Compound & Case & Method & Remark & d(Mg–O) between the attacked and leaving atoms [Å] & Interatomic distance from the attacked Mg center to the O of the reacting molecule [Å] & d(O_molecule–H_transferred) [Å] & O···H distance (leaving atom to transferred atom) [Å] \\
\hline
amorphous MgSiO3 & reaction Mg-O + H2O → Mg-OH + H-O of one molecule with one Mg-O bond, at one 1.99 Å bond picked as typical, with the attacked Mg bonded to 5 O, and the leaving O to 1 Si and 2 Mg at angles of 121° and 145° to the bond, in the product & r2SCAN+rVV10 & a learned potential made the glass; other bonds change too; the attacked bond doesn't fully break; the product is barely a minimum & 2.43 & 2.03 & 2.03 & 0.98 \\